When the reaction chd* → cyclo[CH2CHCHCHCHCH]* + H* on Mo(110) precovered with 2.3 acac per nm² (1.75 nm² cell, acac: acetylacetonate, chd: 1,3-cyclohexadiene) is calculated with RPBE//rev-vdW-DF2 (remark: the layer has a lower arrangement that the search missed; the reactant is unbound in this method, so this means little), the activation energy from the adsorbed reactant is 0.38 eV.

We ran DFT (PBEsol) on the band of the N-H stretch of NH bonded to three Ti (7 modes per cell) at the reacting site before the step N-H* + MoO2Cl2 → N-MoO2Cl* + HCl on TiN(111) terminated by a full monolayer of NH on the next-layer N sites (A$_{cell}$ = 0.9 nm²) (remark: an idealized termination) and found that its average interatomic distance in the bonds that stretch is 1.024 Å.